Simulation summary

compound  case  method  remark  result
crystalline InAlP2 (P-4m2) with 6.8×10²⁰ cm⁻³ of Si impurities at 6.25% Al-site occupancy  ordered-alloy model without spin-orbit coupling, periodic arrangement of neutral dopant atoms, undoped bulk r2SCAN cell dimensions  DFT (r2SCAN)  not checked against measurements  E_C at 0.21 of ΓZ minus E_CBM (undoped host) 0.133 eV; variation with doping of E_c − E_CBM for the valley at 0.21 of the way from Γ to Z -0.040 eV; energy of the R-point conduction-band valley above the conduction-band minimum (undoped host) 0.264 eV; change on doping in the energy of the conduction valley at R relative to the band edge -0.010 eV
InAlP2 (P-4m2) with 6.25% of the P sites occupied by Se (1.4×10²¹ cm⁻³)  ordered-alloy model without spin-orbit coupling, periodic arrangement of neutral dopant atoms, undoped bulk r2SCAN cell dimensions  TASK on r2SCAN geometries  not checked against measurements  E_C at 0.21 of ΓZ minus E_CBM (undoped host) 0.108 eV; variation with doping of E_c − E_CBM for the valley at 0.21 of the way from Γ to Z 0.006 eV; energy of the R-point conduction-band valley above the conduction-band minimum (undoped host) 0.102 eV; change on doping in the energy of the conduction valley at R relative to the band edge -0.013 eV
InAlP2 (P-4m2) with 6.25% of the P sites occupied by O (1.4×10²¹ cm⁻³)  ordered-alloy model without spin-orbit coupling, periodic arrangement of neutral dopant atoms, undoped bulk r2SCAN cell dimensions  TASK on r2SCAN geometries  not checked against measurements  E_C at 0.21 of ΓZ minus E_CBM (undoped host) 0.113 eV; variation with doping of E_c − E_CBM for the valley at 0.21 of the way from Γ to Z -0.023 eV; energy of the R-point conduction-band valley above the conduction-band minimum (undoped host) 0.117 eV